Computed values

With r2SCAN, we obtain for the (101̄0) facet of Pt₂Au (No. 164) a surface formation energy of 1.49 J/m2. Calculations on the (010) surface of Tb2Al (Pnma) with r2SCAN yield a surface formation energy of 1.16 J/m2.